According to DFT-PBEsol, rhombohedral Zn4HgS2Se3 (R3m) (-0.8% biaxial strain in the (10-10) plane) has a strain energy of 1.078 meV atom⁻¹ and a ⟨σ∥⟩ (tension positive) of -0.888 GPa.

According to DFT-r2SCAN, orthorhombic Ti4Pb3SrO12 (Amm2) has a volume of 13 Å³/atom.

At the SevenNet-l3i5+D3(BJ) (machine-learned potential) level, orthorhombic Rb3SbO4 (Imm2) shows a lowest zone-centre optic mode frequency (negative when imaginary) of -86.44 1/cm.

At the DFT-r2SCAN level, tetragonal AgAu2Sb (P4/mmm) shows a volume of 22 Å³/atom.

At the DFT-HSE06 level, NiFe2Se4 (C2/m) (remark: doubtful) shows a maximum atom-resolved spin moment of 3.274 Bohr magnetons.

According to DFT-r2SCAN, hexagonal NbTe (P6_3/mmc) (+1% biaxial strain in the (11-20) plane) has a perpendicular strain ε⊥ along the (11-20) normal of -0.944 %.

According to DFT-r2SCAN, triclinic InBa (P-1) has a volume of 39 Å³/atom.

According to DFT-PBEsol, rhombohedral ZnFe6Si (R-3m) has a computed E_gap of 0.0 eV.

According to r2SCAN+D3(BJ), monoclinic Zr2SOH2Br2 (Pm) (+2.4% shear strain between [100] and [010]) has an absorption edge at α = 10 μm⁻¹ of 2.999 eV, a reflectivity at 589 nm of 21.57 %, a n at 589 nm of 2.735, an extinction coefficient κ (λ = 589 nm) of 0.000, a n at 193 nm of 2.142 and an extinction coefficient κ (λ = 193 nm) of 1.751.

At the SG4 level, tetragonal Sc2Ca3O6 (I4/mmm) (remark: without LO-TO splitting) shows an ω_max(Γ) of 709 1/cm.

According to r2SCAN-L, trigonal Al3GaAsSb3 (P3m1) (+2% biaxial strain in the (10-10) plane, other dimensions held) (remark: doubtful: the k-mesh, or the interpolation on it, may be too coarse) has a density of states within about 0.2 eV of the Fermi energy of 0.027 states/eV per atom.

According to PBEsol+SOC, ScIrCo2 (P4/mmm) (on the lattice of ScIrRh2) has a density of states within about 0.2 eV of the Fermi energy of 1.508 states/eV per atom, a maximum atom-resolved spin moment of 1.469 Bohr magnetons and a maximum absolute site-resolved orbital moment m_orb of 0.110 Bohr magnetons.